{"compound": "AuGa", "space_group": "Pnma", "system": "(0 0 1) slab, thickness t = 12.7 Å", "method": "PBEsol", "surface formation energy [J m-2]": 1.10}